First-principles data

r2SCAN+rVV10 run on LiSc(IO3)4 (#2) finished: in-plane me* = 1.4 mₑ, n-type DOS effective mass = 1.2 mₑ, CB effective density of states at 300 K = 3.2e+19 cm⁻³, energy separation to the next conduction band = 0.49 eV, mh* = 3.1 mₑ, in-plane mh* = 3.3 mₑ
r2SCAN+rVV10 run on PbYbBr4 (#10) finished: in-plane me* = 0.59 mₑ, n-type DOS effective mass = 1.7 mₑ, CB effective density of states at 300 K = 5.5e+19 cm⁻³, energy separation to the next conduction band = 0.64 eV, in-plane mh* = 35 mₑ, hole DOS mass mdh = 41 mₑ